With MS1, we obtain for a neutral S vacancy (next to 2 Ta and 1 W) in TaWS4 (Pmmn) (24-atom cell, from the pure elements) (remark: doubtful: it includes the strain energy of another functional's geometry) a defect formation enthalpy ΔHf of 2.84 eV.
Calculations on a neutral Ir-on-Al antisite defect (Ir_{Al}) in trigonal Al3GeIrSnY3 (P3, no. 143) (27 atoms per supercell, pure elements as reference) with MACE-MPA-0 (machine-learned potential) yield a defect formation enthalpy ΔHf of -0.06 eV.
With PET-OMat-S (machine-learned potential), we obtain for a neutral missing Ti atom (V_{Ti}) (site 2 of 2) in hexagonal AlGaN2Ti4 (P-6m2, no. 187) (32 atoms per supercell, pure elements as reference) a defect formation enthalpy ΔHf of 3.42 eV.
With r²SCAN+D3(BJ)-ATM, we obtain for a neutral missing In atom (V_{In}) in cubic BiInTi6 (Pm-3, no. 200) (32 atoms per supercell, pure elements as reference) a defect formation enthalpy ΔHf of 4.22 eV.